Be2CdZnTe4 [I-4] | PET-OMAD-S (machine-learned potential) | bulk modulus B: 51 GPa
La3YBi4 [Cmmm] | optB88-vdW | density of states within about 0.2 eV of the Fermi energy: 0.129 states/eV per atom
CsLiHgSe2 [I-4m2] | PBEsol (remark: without LO-TO splitting) | highest optical phonon frequency at Γ: 280 cm⁻¹
InGaP2 [Pmn21] | HSE06 | theoretical minimum direct band gap: 1.755 eV [lab value: Ga0.5In0.5P (alloy, F-43m): band gap 1.9 eV (298 K, direct, random alloy (disordered Ga/In))]
LaAuSe2 [Pnnm], cell parameters taken from LaAuS2 | TPSSh | theoretical minimum direct band gap: 1.999 eV
antiperovskite Sr3SnO [Pm-3m] | HISS | average volume per atom: 27.0 Å3/atom
Ga2TeS2 [I41md] | r2SCAN (remark: doubtful: the cell and its end members may not have kept one structure) | alloy formation enthalpy from the I41md parent compounds Ga2S3 and Ga2Te3: -37.66 meV atom⁻¹
α-SnS [Pnma], ε_biax = -1.5% in the (001) plane | LDA (remark: without LO-TO splitting) | highest optical phonon frequency at Γ: 283 cm⁻¹
Ag6AsPS8 [Pm], -1.6% [100] uniaxial strain | CHGNet 0.3.0 (machine-learned potential) | average volume per atom: 22.9 Å3/atom
Li2AgBiF6 [R3] | PET-MAD-S 1.6+D3(BJ) (machine-learned potential) | elastic tensor component C44: 22.67 GPa | Poisson's ratio (Hill): 0.282 | longitudinal sound speed in the polycrystalline material: 3.543 km s⁻¹ | aggregate shear-wave velocity V_S: 1.951 km s⁻¹ | Debye temperature (elastic): 287.2 K
BaCaCu [I4mm] | rMS-RPBEl | average volume per atom: 35.3 Å3/atom
AgSn [P21/m] | r2SCAN (remark: without LO-TO splitting) | highest optical phonon frequency at Γ: 141 cm⁻¹
B2NP [I-42d], at p = 1.5 GPa | r2SCAN | ΔV/V_0: -0.607 %
Fe2B [C2/m] | optB86b-vdW+SOC | theoretical energy gap: 0.00 eV [lab value: Fe2B (I4/mcm): band gap 0 eV (a metal, no gap)]
Nb3VAu4 [I4/mmm] | HSE06 | average volume per atom: 17.1 Å3/atom
Zn3S2Te [I-4m2] | PBEsol | frequency of the lowest Γ-point optical mode (negative values denote imaginary frequencies): 57.27 cm⁻¹
NbMn4In [F-43m] | PBEsol | frequency of the lowest Γ-point optical mode (negative values denote imaginary frequencies): 133.4 cm⁻¹
La6P2Se3S [C2] | r2SCAN | density of states within about 0.4 eV of the Fermi energy: 0.462 states/eV per atom | highest zone-center phonon frequency of the computed cell: 268.4 cm⁻¹ | alloy formation enthalpy from the Immm parent compounds La3PSe2 and La3PS2: 2.858 meV atom⁻¹
Zr2CO [R-3m], at p = 2 GPa | HSE06 | average volume per atom: 12.4 Å3/atom
Zr3AgZn2 [P4/mmm], ε_biax = +0.8% in the (001) plane | PET-MAD-S 1.6 (machine-learned potential) | frequency of the lowest Γ-point optical mode (negative values denote imaginary frequencies): 81.67 cm⁻¹
Ce3P4 [R-3m] | HSE06 (remark: doubtful: the k-points may have missed a band edge, or a crossing of bands) | theoretical energy gap: 0.41 eV
Al [I4/mmm] | PBEsol | density of states within about 0.2 eV of the Fermi energy: 0.432 states/eV per atom
Li2SnGeS4 [I-42m] | HSE06 | theoretical minimum direct band gap: 2.510 eV
SrZnCdF6 [P312] | optB88-vdW | formation energy per atom: -2.96 eV/atom
LuScZnIn [I4/mmm] | rev-vdW-DF2 | density of states within about 0.4 eV of the Fermi energy: 0.675 states/eV per atom
Mg6RuIn2 [P-62m] | MACE-MPA-0 (machine-learned potential) | average volume per atom: 21.2 Å3/atom
ZrAl2Ge [I4/mmm] | r2SCAN | theoretical density: 5.228 g/cm³ | mean nearest-neighbour distance: 2.748 Å | unit-cell parameter a: 3.887 Å | c: 9.159 Å | average distance from the Al site to its 12 nearest neighbors: 2.918 Å
CuAl5 [Pmmm] | vdW-DF-cx | density of states within about 0.2 eV of the Fermi energy: 0.343 states/eV per atom
AgInSnTe3Se [P1] | PBEsol | formation energy per atom: -0.21 eV/atom
MgZn4O5 [I4/mmm] | AM05+U | theoretical energy gap: 1.85 eV [lab value: Zn0.8Mg0.2O (alloy, wurtzite, P63mc): optical gap 3.75 eV (film, 300 K, nominal composition, Mg fraction 0.1725 by EDX, Tauc plot of absorption)]
delafossite YCuO2 [R-3m], +2% uniaxial strain along [11-20] | r2SCAN | ΔE vs. the undeformed cell: 2.828 meV atom⁻¹ | uniaxial stress (+ tensile, − compressive): 2.943 GPa
ZrRuFeSn [F-43m], +0.8% [110] uniaxial strain | PBEsol | density of states within about 0.2 eV of the Fermi energy: 0.176 states/eV per atom | ⟨v_F⟩: 2.028 10⁵ m/s | ΔE vs. the undeformed cell: 0.818 meV atom⁻¹ | uniaxial stress (+ tensile, − compressive): 2.085 GPa